First-principles data

Compound, Space group, System, Theory, Lattice parameter a [Å], b [Å], c lattice constant [Å], Density ρ [g/cm^3], ⟨dNN⟩ [Å], Distance from oxygen to the closest atom in its first coordination shell [Å], measured
hafnium oxide, C2/m, -0.8% isotropic strain within the (100) plane, r2SCAN, 13.14, 3.918, 6.906, 8.202, 1.979, 1.904, unstrained HfO2 (phase not stated): density 10.2 g/cm³